Simulation summary

Mg2Zn5Te7 [Imm2], neutral Mg_{Te} defect (site 4 of 4), relative to the pure elements, supercell of 28 atoms by DFT (PBEsol) -> energy of formation 3.07 eV
ZrTiSe2Te2 [Pm], 2D form, 1 monolayer by HSE06+D3(BJ) -> calculated energy band gap 0.00 eV
VMo4Ge3 [I4/mcm], (101)-oriented surface, film thickness 8.7 Å by PET-MAD-S 1.6 (machine-learned potential) -> surface energy 2.05 J/m^2
W4Mn [I4/m], (100) surface, 6.9 Å film by r2SCAN meta-GGA -> mean NN distance 2.624 Å, distance between the top and bottom atomic planes of the slab 5.983 Å, shortest interatomic distance 2.530 Å